First-principles data

breakdown of CH2C(O)NC already adsorbed on nickel (111) into CH2CO* and CN*
functional: optB88-vdW//rev-vdW-DF2
remark: the same calculation in rev-vdW-DF2 missed its lab check
activation barrier from the adsorbed reactant: 0.56 eV

aqueous conversion of [GaF4(H2O)2]⁻ (octahedral, singlet) to [GaF4]⁻ (tetrahedral, singlet), balanced by liquid water
functional: r²SCAN-D4/SMD//B3LYP-D4 with no outer waters
remark: not checked against measurements
standard Gibbs energy change at 25 °C: -10.1 kJ/mol

a 2-atom Rh cluster on monolayer h-BN, unreacted with the surface
functional: r²SCAN+rVV10
remark: this method missed its lab check
energy of the heaped or upright form less the flat-lying form: 0.29 eV

reaction C6H6* → cyclo[CCHCHCHCHCH]* + H* on Al-terminated γ-TiAl(110)
functional: RPBE//rev-vdW-DF2
remark: not checked against measurements
reaction energy (each species adsorbed separately): 0.35 eV

amorphous Al2O3 with 7.2 OH/nm², reaction [C2H5O]* + MoF6 → F* + [C2H5O]MoF5 at a full inhibitor layer of ethanol (bound by EtOH + OH* → C2H5O* + H2O; 5.4 per nm²), 1.11 nm² cell, gas at 10 Pa
functional: transition-state theory on r²SCAN+rVV10
remark: not checked against measurements; a higher saddle may lie on the way; from a constrained structure, not a true saddle; one patch of a glass that a learned potential made; the slab has a lower form; with estimated vibrations
Arrhenius activation energy of the reaction from the adsorbed state (400 °C): 0.31 eV
log10 of the prefactor of the reaction from the adsorbed state in s⁻¹ (400 °C): 13.2
log10 of the rate constant of the reaction from the adsorbed state in s⁻¹ (400 °C): 10.9
log10 of the reverse rate constant in s⁻¹ (400 °C): 4.1
log10 of the reaction probability per collision (400 °C): -2.4

aniline adsorbed on amorphous Si3N4 with 4.3 NH2 and 4.3 NH per nm², coverage 0.86 per nm², intact
functional: HSE06-D3//r²SCAN+rVV10
remark: not checked against measurements; one small patch, and a learned potential made the glass; the surface is metastable, as it has a lower form
adsorption energy (negative if bound): -0.97 eV

antipolar orthorhombic (Pbca) Hf0.5Zr0.5O2, clamped to the polar phase's (111) plane at -1% biaxial strain, in its own lowest orientation, one quasi-random Hf16Zr16O64 cell
functional: DFT-LDA
remark: not checked against measurements
computed band gap: 4.02 eV

Al(CH3)2F adsorbed on Al/Rh-terminated RhAl(110)
functional: RPBE//rev-vdW-DF2
remark: the same calculation in rev-vdW-DF2 missed its lab check
adsorption energy (negative if bound): -0.74 eV
formation energy (against Al(s), CH4(g), HF(g) and H2(g)): -0.70 eV

diamond cubic Si in Fd-3m, Pd on Si's site next to interstitial H, charge -1, C1 but nearly Cs symmetry, local vibrational mode: the only one, mainly a stretch of Pd-H
functional: r2SCAN meta-GGA
remark: the structure may be metastable in r2SCAN; the ground state's spin is unsure
isotope shift of the harmonic wavenumber (D in place of the defect's H): -534.8 cm-1
harmonic H/D wavenumber ratio (D in place of the defect's H): 1.409

magnesium- and zirconium-codoped wurtzite GaN, with 16.7% and 16.7% of cation sites occupied, respectively, stress-free, one quasi-random Ga32Mg8Zr8N48 cell
functional: r2SCAN meta-GGA
remark: not checked against measurements
longitudinal sound speed along c at open circuit: 7.07 km/s

amorphous SiO2 surface with 4.1 fluorine atoms per square nanometer, etch step (*O)2SiF2 + HF(g) + HF(g) → (*O)SiF3 + *OH + HF(g) (HF breaking the Si-O back bond, with a second HF as the proton's relay), at the Si that starts bonded to F at 1.56, F at 1.58, O at 1.60 and O at 1.61 Å, whose 1.61 Å bond breaks, 1.45 nm² cell
functional: rev-vdW-DF2//r²SCAN+rVV10
remark: r2SCAN+rVV10 missed its lab check on barriers; a lower adsorbed state, with the proton already passed, may exist; one patch of a glass that a learned potential made; one site of one small amorphous model; the surface is metastable, as it has a lower form
activation barrier (from the adsorbed state): 0.67 eV
overall barrier (largest rise from any state to a later one, desorption included): 0.67 eV

Cu_i in amorphous Ta40W35Si25, relaxed from the largest voids, mean over sites
functional: r2SCAN meta-GGA
remark: a learned potential made the glass
Bader charge of Cu (at rest): -0.78 e
Bader volume of Cu (at rest): 13.1 Å³
magnetic moment of Cu (at rest): 0.0 μB
distance from Cu to its nearest atom (at rest): 2.27 Å

wurtzite GaN in No. 186, Ga-site Pt, net spin 3 μB at charge 0 and 2 μB at charge -1
functional: HISS
remark: such values missed their lab check
relaxation energy (charge 0, from the geometry of charge -1): 0.66 eV
Huang Rhys factor (charge 0, from the geometry of charge -1): 27
effective phonon energy (charge 0, along the 0/-1 configuration coordinate): 20 meV
relaxation energy (charge -1, from the geometry of charge 0): 0.53 eV
Huang Rhys factor (charge -1, from the geometry of charge 0): 21
effective phonon energy (charge -1, along the 0/-1 configuration coordinate): 20 meV

gas-phase dissociation MoCl4(NCMe)2 → MoCl4(NCMe) + MeCN, NCMe: acetonitrile
functional: ωB97M-V//ωB97X-D3(BJ)
remark: not checked against measurements
bond dissociation energy at 0 K: 0.50 eV

H at the Σ3 (111)[1-10] symmetric tilt grain boundary in bcc Mo, interstitial, 5.82 solute atoms per nm²
functional: LAK + Landauer transport
remark: the same calculation in r2SCAN missed its lab check on pure metals' clean boundaries
specific resistance added to the clean boundary's: 0.122 fΩ m²
specific resistance: 0.927 fΩ m²
mean electron reflection probability: 51.8 %
Landauer conductance per area: 0.5595 ×10¹⁵ S/m²

amorphous In-Ga-Zn oxide (In:Ga:Zn = 4:2:3), In atom (bonded to 5 O and 1 H; to 6 O without the defect; 2.23 Å from the defect) at an O vacancy holding one H (charge -1; as H on metal; the missing O was bonded to 3 In and 1 Zn; nearest metals In at 2.2 Å, In at 2.2 Å, Zn at 2.3 Å, In at 2.3 Å and Ga at 3.2 Å)
functional: r2SCAN meta-GGA
remark: such values missed their lab check, which had only other elements; a learned potential made the glass; it may ionize in a larger cell; metals trap two of the electrons, and in HSE06 such forms are almost never as stable as charge +1
quadrupole coupling C_Q of ¹¹⁵In: 263 MHz
field-gradient asymmetry η: 0.78

beta-Ga2O3 in No. 12, O vacancy, charge +2, on the Ga site with 4 O at 1.84 to 1.87 Å and the O site with 4 Ga at 1.87 to 2.08 Å, atom: Ga with 5 O at 1.85 to 2.04 Å, 2.2 Å from the defect
functional: PBEsol ΔSCF on r²SCAN geometries
remark: such values missed their lab check, which had only other elements
core-level Ga 2p binding-energy shift (relative to the same site in the perfect crystal): 0.98 eV
core-level Ga 2p binding-energy shift (relative to the mean over Ga's sites in the perfect crystal): 0.92 eV

calcium- and hafnium-codoped wurtzite GaN, with 16.7% and 16.7% of cation sites occupied, respectively, (0001) film at +2% biaxial strain, one quasi-random Ga32Ca8Hf8N48 cell
functional: r²SCAN+rVV10
remark: not checked against measurements
electromechanical coupling kt²: 13.0 %

amorphous oxide with a metal composition of In:Ga:Zn = 4:1:1, O atom (bonded to 3 In and 1 Zn; 3.30 Å from the defect) at an O vacancy holding one H (charge +1; as H on metal; the missing O was bonded to 2 In and 2 Ga; nearest metals Ga at 1.8 Å, Ga at 2.0 Å, In at 2.3 Å, In at 2.4 Å and Ga at 3.4 Å)
functional: LAK on r²SCAN geometries
remark: such values missed their lab check; a learned potential made the glass
quadrupole coupling C_Q of ¹⁷O: -2.08 MHz

Si_2O≡Si dangling bond near the Si(001)/Al2O3 interface, 0.6 Å into the Si from interface 1, the upper (001) face of Si against Al2O3, total charge 0, reaction: Si• + NH3 → Si-NH2 + H
functional: r²SCAN + harmonic transition-state theory
remark: one path at one site in one model; the bonds that change differ from those named; the released atom ends up bonded, not free; only H's modes are counted; no tunnelling; not checked against measurements
kinetic isotope effect on the reverse rate, hydrogen over deuterium (at 125 °C): 2.1
kinetic isotope effect on the reverse rate, hydrogen over deuterium (at 400 °C): 1.7

gas-phase dissociation PtMe(cod)⁻ (rearranged) → PtMe⁻ + cod, cod: 1,5-cyclooctadiene
functional: ωB97M-V//ωB97X-D3(BJ)
remark: not checked against measurements
dissociation energy at 0 K: 2.00 eV

bixbyite In2O3 in No. 206, native O interstitial complexed with In-site Sn, charge -1, on the In site with 6 O at 2.13 to 2.23 Å, atom: O with 1 Sn at 2.06 Å, 3 In at 2.15 to 2.31 Å and 6 O at 2.49 to 2.65 Å, part of the defect
functional: HSE06 ΔSCF on r²SCAN geometries
remark: such values missed their lab check
core-level O 1s binding-energy shift (relative to the perfect crystal): -1.43 eV

dissociative electron ionisation of an isolated AuCl(CO) molecule giving neutral Au(CO), Cl⁺ and 2 outgoing electrons
functional: r²SCAN-D4//ωB97X-D3(BJ)
remark: not checked against measurements
thermochemical threshold energy at 0 K: 17.71 eV

crystalline germanium (Fd-3m) doped to 1.4×10²¹ cm⁻³ with substitutional gallium (3.12 atomic percent), periodic array of neutral dopants, at the undoped r2SCAN lattice, no spin-orbit coupling, conduction band edge taken at L
functional: TASK on r²SCAN geometries
remark: not checked against measurements
Fermi level below the valence band edge (undoped host with as many holes in rigid bands): 0.543 eV
density of states at the Fermi level (undoped host with as many holes in rigid bands): 4.4e+21 per eV per cm³

gas-phase EI fragmentation TaOF3 + e⁻ → [TaF3]⁺ + O + 2e⁻
functional: PBE0-D3(BJ)//ωB97X-D3(BJ)
remark: not checked against measurements
thermochemical threshold energy at 0 K: 16.00 eV

zinc- and niobium-codoped wurtzite GaN, with 16.7% and 8.33% of cation sites occupied, respectively, stress-free, one quasi-random Ga36Zn8Nb4N48 cell
functional: HSE06 hybrid DFT
remark: not checked against measurements
static permittivity perpendicular to c (at fixed strain): 10.59
static permittivity along c (at fixed strain): 12.06

adsorbed RhH on the Si-terminated (011) surface of MnP-type RhSi (axis convention b < a < c)
functional: r²SCAN+rVV10//rev-vdW-DF2
remark: the same calculation in rev-vdW-DF2 missed its lab check
formation energy (against Rh(s) and H2(g)): 0.19 eV

Si(001)-2x1:H, reaction BCl3(g) + H* → BCl2* + HCl(g) (exchange with a surface group; the two bonds swap partners) at a surface Ge atom next to Ge, 2.36 nm² cell
functional: transition-state theory on ωB97M-V//r²SCAN+rVV10
remark: not checked against measurements
log10 of the rate of crossing the barrier in s⁻¹ (from the gas at 1 Torr, per free site, 400 °C): -8.0
log10 of the rate of crossing the barrier in s⁻¹ (from the gas at 1 Torr, per free site, 600 °C): -5.5
log10 of the rate of crossing the barrier in s⁻¹ (from the gas at 1 Torr, per free site, 800 °C): -4.0
log10 of the rate of crossing the barrier in s⁻¹ (from the gas at 1 Torr, per free site, 1000 °C): -2.9
log10 of the rate constant of crossing the barrier in s⁻¹ (from the adsorbed state, 400 °C): 0.4
log10 of the rate constant of crossing the barrier in s⁻¹ (from the adsorbed state, 600 °C): 3.1

4H-SiC in No. 186, Si-site Na, on the 2a site with 4 C neighbours at a mean 1.88 Å
functional: DD-RSH-CAM
emission width at 300 K (electron capture at charge 0): 0.40 eV

gas-phase DEA reaction WCl3Br + e⁻ → WCl3 + Br⁻
functional: B2GP-PLYP-D3(BJ)//ωB97X-D3(BJ)
remark: not checked against measurements
thermochemical threshold energy at 0 K: 0.13 eV

hexagonal InN, In-site Al, neutral, averaged over directions
functional: PBEsol (partly with r²SCAN force constants) + T-matrix and Boltzmann transport
remark: the same calculation in r2SCAN missed its lab check; the host's gap nearly or wholly closes in this functional
threshold defect concentration (lowering the lattice thermal conductivity at 300 K by 10%): 8e+18 cm⁻³
threshold defect concentration (lowering the lattice thermal conductivity at 300 K by 50%): 1.4e+20 cm⁻³

amorphous oxide with a metal composition of In:Ga:Zn = 1:3:6, Zn atom (bonded to 4 O; 2.56 Å from the defect) at an O vacancy (charge 0; the missing O was bonded to 1 Ga and 2 Zn; nearest metals Ga at 1.5 Å, Zn at 1.6 Å, Zn at 2.6 Å, Ga at 2.9 Å and Zn at 3.7 Å)
functional: r2SCAN meta-GGA
remark: such values missed their lab check; a learned potential made the glass; includes a lasting rearrangement of the glass
quadrupole coupling C_Q of ⁶⁷Zn: -32.7 MHz
field-gradient asymmetry η: 0.47